When a single germanium vacancy near the boundary between SiO$_2$ and (110) Si$_{0.75}$Ge$_{0.25}$ pseudomorphically strained to silicon (2.8 Å into the Si0.75Ge0.25 from interface 1, at a site bonded to 4 Si, Fermi level at the VBM of Si0.75Ge0.25, against Ge) is calculated with DFT-HSE06 (remark: one site in one model; includes a wider rearrangement of the stack; not converged with the cell's size; not checked against measurements), the formation energy, charge state 0 is 3.84 eV.